First-principles data

According to the study of doping limits (r²SCAN+rVV10, against HSE06's band edges), OsSbS (P2₁/c, No. 14) has a p-type doping limit above the valence-band top of -0.53 eV, a n-type doping limit below the conduction-band bottom of 0.08 eV and a higher doping limit of 0.08 eV.
According to r²SCAN, TiNb13ReB30 (P-6m2) has a formation energy of -0.7 eV/atom.
According to HSE06, the thallium zinc scandium selenide TlZnScSe₃ (R3m, No. 160) has a theoretical band gap of 1.6 eV.
At the r²SCAN level, Sc₈Gd₇BaHO₁₅ (Cm, No. 8) shows a formation energy of -2.9 eV/atom.
According to r²SCAN+rVV10, a (0001)-oriented surface of cesium lithium barium arsenide CsLi₃Ba₄As₃ (P6̄m2, No. 187) has a surface energy of 0.2 J/m2.
According to r²SCAN, a (221)-oriented surface of B2 ReTi has a work function of 4.2 eV.
At the HSE06 level, the aluminum telluride Al₂Te₃ (Cc, No. 9) shows a theoretical least direct gap of 2.26 eV. As measured, Al2Te3 (hexagonal, P63mc) has a band gap of 2.3 eV.
According to r²SCAN, a dilute Bi dopant in Y₇Ga₁₆Bi intermetallic (P6/mmm, No. 191) has a binding energy of the dopant with a vacancy of 1.53 eV.